Simulation summary

| crystal | symmetry | case | method | remark | result |
|---|---|---|---|---|---|
| beta-Si$_{3}$N$_{4}$ | - | V$_{\mathrm{N}}$–V$_{\mathrm{Si}}$ pair, 3-fold Si-coordinated N site, mean distance 1.73 Å, total magnetic moment 0 μB for q = -1 and 1 μB for q = -2, metastable configuration for q = -1 | HISS | one charge is never the lowest (negative U); such values missed their lab check | classical (Franck-Condon) emission energy for radiative electron capture at charge -1 3.36 eV; Franck-Condon photoionization energy for electron release from charge -2 5.38 eV; E$_{em}$^vert (h⁺ capture, initial q = -2) 1.25 eV; optical ionization energy (vertical) for hole detrapping from charge -1 3.26 eV |
| InGaZnO$_{4}$ | #10 | V$_{\mathrm{Zn}}$ center, no cation disorder, net spin moment per supercell 1 μB in charge state +1 and 0 μB in charge state 0 | HSE06 | one charge is never the lowest (negative U); such energies were too low in their lab check | classical (Franck-Condon) emission energy for radiative electron capture at charge +1 0.16 eV; Franck-Condon photoionization energy for electron release from charge 0 2.99 eV; optical ionization energy (vertical) for hole detrapping from charge +1 2.86 eV |
| Si | - | Ti$_{\mathrm{Si}}$ center, N↑ − N↓ equivalent to 0 μB at q = 0 and 1 μB at q = -1 | DD-r2SCAN | such values missed their lab check | classical (Franck-Condon) emission energy for radiative electron capture at charge 0 0.14 eV; Franck-Condon photoionization energy for electron release from charge -1 0.20 eV; E$_{em}$^vert (h⁺ capture, initial q = -1) 0.95 eV; optical ionization energy (vertical) for hole detrapping from charge 0 1.01 eV |
| Si2N2O | Cmc21 | Sn on Si's site, net spin 1 μB at charge -1 and 0 μB at charge -2 | HSE06 | one charge is never the lowest (negative U); such energies were too low in their lab check | classical (Franck-Condon) emission energy for radiative electron capture at charge -1 0.24 eV; Franck-Condon photoionization energy for electron release from charge -2 4.25 eV; E$_{em}$^vert (h⁺ capture, initial q = -2) 2.35 eV; optical ionization energy (vertical) for hole detrapping from charge -1 6.36 eV |
| m-HfO$_{2}$ | - | Ti$_{\mathrm{Hf}}$ center, N↑ − N↓ equivalent to 1 μB at q = -1 and 2 μB at q = -2 | DD-r2SCAN | the host also self-traps holes; such values missed their lab check | E$_{em}$^vert (h⁺ capture, initial q = -2) 4.69 eV |
| AlN | - | Be$_{\mathrm{Al}}$–V$_{\mathrm{Al}}$ pair, N↑ − N↓ equivalent to 2 μB at q = +2 and 1 μB at q = +1 | HISS | the same atoms are lower as another defect; such values missed their lab check | classical (Franck-Condon) emission energy for radiative electron capture at charge +2 4.35 eV; Franck-Condon photoionization energy for electron release from charge +1 6.12 eV; E$_{em}$^vert (h⁺ capture, initial q = +1) 0.49 eV; optical ionization energy (vertical) for hole detrapping from charge +2 2.26 eV |
| MgO | - | P$_{\mathrm{O}}$ center, N↑ − N↓ equivalent to 0 μB at q = +3 and 1 μB at q = +2 | r2SCAN | it has rearranged away from the named sites; a lower electronic state was found; one charge is never the lowest (negative U); such energies were too low in their lab check | classical (Franck-Condon) emission energy for radiative electron capture at charge +3 1.21 eV; optical ionization energy (vertical) for hole detrapping from charge +3 4.49 eV |
| α-quartz SiO$_{2}$ | #154 | Hg$_{\mathrm{Si}}$ center, spin magnetic moments of 0 and 1 μB in charge states 0 and -1, respectively, metastable in charge state 0 | HISS | a lower electronic state was found; such values missed their lab check | classical (Franck-Condon) emission energy for radiative electron capture at charge 0 4.40 eV; Franck-Condon photoionization energy for electron release from charge -1 7.36 eV; E$_{em}$^vert (h⁺ capture, initial q = -1) 1.62 eV; optical ionization energy (vertical) for hole detrapping from charge 0 4.57 eV |
| ordered Hf$_{0.5}$Zr$_{0.5}$O$_{2}$ | #7 | Mn$_{\mathrm{Hf}}$ center, N↑ − N↓ equivalent to 4 μB at q = -1 and 5 μB at q = -2 | HISS | the host also self-traps holes; such values missed their lab check | E$_{em}$^vert (h⁺ capture, initial q = -2) 1.51 eV; optical ionization energy (vertical) for hole detrapping from charge -1 4.77 eV |
| GaN | - | Fe$_{\mathrm{Ga}}$ center, N↑ − N↓ equivalent to 5 μB at q = 0 and 4 μB at q = -1 | HISS | this level is far from its measurements; such values missed their lab check | classical (Franck-Condon) emission energy for radiative electron capture at charge 0 0.69 eV; Franck-Condon photoionization energy for electron release from charge -1 1.92 eV; E$_{em}$^vert (h⁺ capture, initial q = -1) 2.14 eV; optical ionization energy (vertical) for hole detrapping from charge 0 3.37 eV |
| 4H-SiC | #186 | As$_{\mathrm{Si}}$–V$_{\mathrm{C}}$ pair, hk configuration, Si(h) and C(k) sites, total magnetic moment 0 μ_B for q = +3 and 1 μ_B for q = +2 | r2SCAN | the pair isn't bound at some charges; such energies were too low in their lab check | classical (Franck-Condon) emission energy for radiative electron capture at charge +3 1.82 eV; optical ionization energy (vertical) for hole detrapping from charge +3 0.78 eV |
| monoclinic ZrO$_{2}$ | - | W$_{\mathrm{Zr}}$ center, N↑ − N↓ equivalent to 1 μB at q = +1 and 2 μB at q = 0 | HSE06 | such energies were too low in their lab check | classical (Franck-Condon) emission energy for radiative electron capture at charge +1 0.78 eV; Franck-Condon photoionization energy for electron release from charge 0 2.71 eV |
| Ge | - | V$_{\mathrm{Ge}}$–H$_{\mathrm{i}}$ pair, N↑ − N↓ equivalent to 1 μB at q = 0 and 0 μB at q = -1 | DD-r2SCAN | the spin is unsure; a lower electronic state was found; such values missed their lab check | classical (Franck-Condon) emission energy for radiative electron capture at charge 0 0.44 eV; Franck-Condon photoionization energy for electron release from charge -1 0.61 eV; E$_{em}$^vert (h⁺ capture, initial q = -1) 0.10 eV; optical ionization energy (vertical) for hole detrapping from charge 0 0.26 eV |
| zincite (ZnO) | - | substitutional K impurity at the Zn site, net spin moment: 1 μB for charge 0, 0 μB for charge -1 | DD-r2SCAN | such values missed their lab check | classical (Franck-Condon) emission energy for radiative electron capture at charge 0 1.46 eV; optical ionization energy (vertical) for hole detrapping from charge 0 1.89 eV |
| zinc-blende SiGe | F-43m | interstitial Ge, an ordered alloy, net spin 0 μB at charge +2 and 1 μB at charge +1 | HISS | one charge is never the lowest (negative U); such values missed their lab check | classical (Franck-Condon) emission energy for radiative electron capture at charge +2 0.26 eV; Franck-Condon photoionization energy for electron release from charge +1 0.48 eV; E$_{em}$^vert (h⁺ capture, initial q = +1) 0.87 eV; optical ionization energy (vertical) for hole detrapping from charge +2 1.09 eV |
| bixbyite In2O3 | Ia-3 | Cu on In's site, on the In site with 6 O neighbours at a mean 2.18 Å, net spin 2 μB at charge 0 and 1 μB at charge -1, in a metastable form at charge -1 | HISS | the host also self-traps holes; such values missed their lab check | E$_{em}$^vert (h⁺ capture, initial q = -1) 0.76 eV; optical ionization energy (vertical) for hole detrapping from charge 0 2.90 eV |